Calculated properties

SrBiO3 (P21/c); r2SCANh; total magnetic moment per atom 0.0 Bohr magnetons per atom
Y$_{3}$N$_{2}$ (P$\bar{3}$m1, no. 164); r2SCAN+D4; total magnetic moment per atom 0.0 Bohr magnetons per atom
ammonium tin tribromide (Pnma, no. 62); r2SCAN+rVV10; total magnetic moment per atom 0.0 Bohr magnetons per atom
Sc$_{5}$O$_{7}$ (C2/m, no. 12); r2SCAN+rVV10; total magnetic moment per atom 0.0 Bohr magnetons per atom